Task: estimate the PET-OMat-S (machine-learned potential) result for Sc2C (P-3m1).
Answer: bulk modulus 71 GPa

Q: What does DFT (r2SCAN) give for LaCoNiGa5 (C2/m)?
A: The formation energy is -0.50 eV/atom.

Q: What does rev-vdW-DF2 give for Hf6P3Se4S2 (C2/m)?
A: The formation energy is -1.41 eV/atom.

Task: estimate the PBEsol+DMFT result for CoIrAg14 (Cmmm).
Answer: largest lasting moment of a d shell in the paramagnet 1.885 μB and largest instantaneous moment of a d shell 1.956 μB

Task: estimate the hybrid DFT (HSE06) result for TiVS2Se2 (P-6m2).
Answer: density of states within about 0.2 eV of the Fermi level 0.109 states/eV per atom, spin polarisation near the Fermi level 46.29 % and largest spin moment on one atom 1.257 μB

Task: estimate the PBEsol+DMFT result for Co5Pd (P-3m1).
Answer: computed band gap 0.00 eV

Task: estimate the DFT (r2SCAN) result for ZrGeO4 (C2/m).
Answer: hole mass (harmonic mean over directions) 2.457 m_e and median energy of the optical transitions 9.361 eV

Q: What does DFT (LDA) give for Sc3Ti5N8 (R-3m)?
A: The density of states within about 0.4 eV of the Fermi level is 0.358 states/eV per atom.